crystal & system & functional & remark & result \\
\hline
SiO₂/Si(001) interface (model 2) & Si dangling bond (backed by three Si, a centre of the Pb family) near the interface, 1.3 Å from interface 2 on the Si side & TASK & one site in one model; the same calculation in HSE06 failed its lab check & thermodynamic charge-state transition energy (0/-1) from the top of the silicon valence band 0.54 eV \\
interstitial H near the interface of Si3N4 on Si(001) & 0.5 Å into the Si from interface 1, bonded to 1 N at charge +1, bonded to 1 Si at charge -1 & HISS & one site in one model; a metastable level in HSE06; the H stays a proton, with its electrons on the stack's own atoms; its depth differs with its charge; the same calculation in HSE06 missed its lab check & thermodynamic charge-state transition energy (+1/0) from the top of the silicon valence band 1.32 eV; thermodynamic charge-state transition energy (0/-1) from the top of the silicon valence band 0.94 eV \\
an O vacancy near the interface of HfO2 on Si(001) & 6.6 Å into the amorphous HfO2 from interface 2, the lower (001) face of Si against HfO2, at a site bonded to 3 Hf & TASK & one site in one model; one charge is only metastable; a lower structure may be missing; the same calculation in HSE06 missed its lab check & thermodynamic charge-state transition energy (+2/+1) from the top of the silicon valence band 1.32 eV; thermodynamic charge-state transition energy (+2/0) from the top of the silicon valence band 1.16 eV \\
three-coordinated Si dangling-bond site (all three neighbours Si) near the interface of HfO₂/SiO₂ on a Si(001) substrate & distance from interface 1 0.6 Å, within Si, upper (001) face adjoining SiO₂ & HISS & one site in one model; the same calculation in HSE06 failed its lab check & thermodynamic charge-state transition energy (+1/0) from the top of the silicon valence band 0.06 eV; thermodynamic charge-state transition energy (0/-1) from the top of the silicon valence band 1.16 eV \\
O vacancy complexed with added hydrogen near the interface of a Si₄O₅N₂ film with its Si(001) substrate & at a depth of 0.3 Å in amorphous Si₄O₅N₂ from interface 1 & r2SCAN meta-GGA & one site in one model; the same calculation in HSE06 missed its lab check & thermodynamic charge-state transition energy (+1/0) from the top of the silicon valence band 0.50 eV \\
an O vacancy near the interface of Hf0.5Zr0.5O2/SiO2 on Si(001) & 1.7 Å into the amorphous SiO2 from interface 3, the second interface of SiO2 with Hf0.5Zr0.5O2, at a site bonded to 2 Si & HISS & one site in one model; one charge is only metastable; the same calculation in HSE06 missed its lab check & thermodynamic charge-state transition energy (+1/0) from the top of the silicon valence band -0.66 eV \\
oxygen vacancy near the Si₂N₂O/Si(001) interface & 2-coordinated site (all Si) in amorphous Si₂N₂O, 2.8 Å away from interface 2 & r2SCAN meta-GGA & one site in one model; a metastable level in HSE06; the same calculation in HSE06 missed its lab check & thermodynamic charge-state transition energy (+2/+1) from the top of the silicon valence band 0.39 eV \\